LDA on r²SCAN+rVV10 geometries predicts that a free-standing (001) film of 6 cation layers cut from monoclinic (P21/c) ZrO2 (2×1 cell, bare, doped with 1 Sn for Zr per 54 Å² cell, dopants in the second cation layer) (remark: not checked against measurements) has a solution energy (taking up rutile SnO2 and giving off monoclinic ZrO2) of 0.364 eV per Sn and an E<sub>vac</sub> offset change vs. undoped film (dopant-side face − far face) of 0.12 eV.